Crystal; System; Functional; Remark; Monolayer height, measured from the uncoated surface's highest atom to the molecules' highest atom with H omitted [angstrom]
(111) face of bare platinum; ordered monolayer of the alkyne C20H38 (R-C≡CH → RCC* + ½ H2, R = octadecyl), coverage 3.75 molecules nm⁻², 1 per surface cell; rev-vdW-DF2; this kind of calculation missed its lab check; 17.3
bare Ni(111); ordered monolayer of the carboxylic acid C13H23F3O2 (R-COOH → RCOO* + ½ H2, R = 12,12,12-trifluorododecyl), 3.21 molecules per nm², 1 per cell; rev-vdW-DF2; this kind of calculation missed its lab check; 12.8
clean wz-ZnO(10-10) surface; ordered monolayer of the carboxylic acid C13H26O2 (R-COOH → RCOO* + H*, R = dodecyl, H* on a surface anion), coverage 2.98 molecules nm⁻², 1 per surface cell; rev-vdW-DF2; this kind of calculation missed its lab check; 10.6
(110) face of bare tantalum; ordered monolayer of the amine C10H6F17N (R-NH2 → RNH2*, R = 1H,1H,2H,2H-perfluorodecyl), coverage 2.61 molecules nm⁻², 1 per surface cell; rev-vdW-DF2; this kind of calculation missed its lab check; 11.7